Computed values

OsSbP [No. 31]
functional: DFT-r2SCAN
low-frequency dielectric constant: 30.0

C2HN3 [Cmc21]
functional: DFT-r2SCAN
low-frequency dielectric constant: 7.1

CdZrF<sub>6</sub> [No. 225]
functional: DFT-r2SCAN
low-frequency dielectric constant: 5.8

dolomite-type MgSn(BO<sub>3</sub>)<sub>2</sub>
functional: r2SCAN+rVV10
low-frequency dielectric constant: 8.0

Th<sub>2</sub>Si(P<sub>2</sub>O<sub>7</sub>)<sub>3</sub> [No. 2]
functional: DFT-PBEsol
low-frequency dielectric constant: 7.3

Na<sub>3</sub>BN<sub>2</sub> [No. 12]
functional: r2SCAN+rVV10
low-frequency dielectric constant: 10.6

elpasolite Cs<sub>2</sub>NaBiCl<sub>6</sub>
functional: r2SCAN+rVV10
low-frequency dielectric constant: 8.8

Na<sub>3</sub>Lu<sub>2</sub>(PO<sub>4</sub>)<sub>3</sub> [No. 15]
functional: DFT-r2SCAN
low-frequency dielectric constant: 8.5

NaVO<sub>3</sub> [No. 148]
functional: DFT-PBEsol
low-frequency dielectric constant: 19.9
measured: NaVO3 (α, C2/c): static permittivity 17 (single crystal, along Z)

Ac2MgO4 [I4/mmm]
functional: DFT-r2SCAN
low-frequency dielectric constant: 35.3

YBi<sub>2</sub>O<sub>4</sub>Cl [No. 123]
functional: DFT-r2SCAN
low-frequency dielectric constant: 24.1

Rb2PdAs2 [Cmcm]
functional: r2SCAN+rVV10
low-frequency dielectric constant: 10.7